DFT results

Crystal; Space group; Case; Method; ⁶⁹Ga nuclear quadrupole coupling eQV_zz/h [MHz]; net spin within the atom's Voronoi cell [electrons]
β-Ga2O3; C2/m; Li-vacancy pair (Li(Ga)–Vac(O)), charge +2, spin 1, on the Ga site with 4 O at a mean 1.84 Å and the O site with 3 Ga at a mean 1.91 Å, about Cs symmetry, nucleus: Ga with 4 O at 1.82 to 1.86 Å, 3.3 Å from the atom with the most spin; r²SCAN on HSE06 geometries; -19.3; -0.004
alpha-GaN; -; Mn-O pair (Mn(Ga)–O(N)), charge 0, spin 5/2, about Cs symmetry, nucleus: Ga with 4 N at 1.90 to 1.96 Å, 3.2 Å from the atom with the most spin; r²SCAN on HSE06 geometries; -10.8; 0.010